HISS gives a pair made of a gallium vacancy defect and gallium-site cadmium (Vac_Ga–Cd_Ga) in α-GaN (spin state with total moment 2 μB for defect charge -2 and 1 μB for defect charge -3) (remark: the pair isn't bound at some charges; such values missed their lab check) an emission bandwidth at 0 K for electron capture by a center of charge -2 of 0.45 eV and a 0 K emission peak width (FWHM) for capture of a VBM hole by the -3 charge state of 0.43 eV. DFT-HSE06 gives a pair made of hafnium-site lanthanum and oxygen-site carbon (La_Hf–C_O) in monoclinic HfO2 (oxygen site having 4 hafnium neighbours, mean distance 2.20 Å, excess of spin-up over spin-down worth 1 μB at charge 0 and 0 μB at charge -1) (remark: the host also self-traps holes; such values missed their lab check) a 0 K emission peak width (FWHM) for capture of a VBM hole by the -1 charge state of 0.52 eV.